Calculated properties

| crystal | symmetry | theory | magnetic moment [μB/atom] |
|---|---|---|---|
| Li2RhH3 | Cmmm | DFT (r2SCAN) | 0.0 |
| Li4Al8Nb3VN16 | P21 | DFT (r2SCAN) | 0.0 |
| ScAl3O6 | R3, rhombohedral | DFT (r2SCAN) | 0.0 |
| KBaCu | P-3m1 | DFT (r2SCAN) | 0.0 |
| MnFeB6 | Cm, monoclinic | DFT (r2SCAN) | 0.0 |
| Mg12GaP3N4 | P4/mmm | DFT (r2SCAN) | 0.0 |
| orthorhombic cobalt ditelluride | - | DFT (r2SCAN) | 0.3 |
| Ag2Zn2ThSiO4(AsO4)2 | C2/c | DFT (r2SCAN) | 0.0 |
| Li5Ag2As | P4/mmm | DFT (r2SCAN) | 0.1 |
| stannite copper cadmium germanium selenide | I-42m, tetragonal | hybrid DFT (HSE06) | 0.0 |
| Ta6O7 | Fm-3m, cubic | DFT (r2SCAN) | 0.0 |
| Ca2MgN | R-3m, rhombohedral | DFT (r2SCAN) | 0.0 |